Simulation summary

## AgScNa2F6 (R3), Cl substitutional on F (ClF) (4-fold site), 1 out of 24
r²SCAN results
energy of substitution: 2.27 eV

## Ni4Pd3Ge4 (Imm2), Sb substitutional on Ge (SbGe) (9-fold site), 1 out of 12
r²SCAN+SOC results
mean density of states in a window of roughly ±0.4 eV centred on E_F: 0.412 states/eV per atom

## PdRh6Cr (P4/mmm)
PBEsol results
mean density of states in a window of roughly ±0.4 eV centred on E_F: 1.166 states/eV per atom
spin polarization around the Fermi energy: 9.92 %
maximum local spin moment: 1.134 μB

## Sn3Mg2Pb3S8 (Cm)
PBEsol results
average distance from Mg to its 6 nearest neighbors: 2.682 Å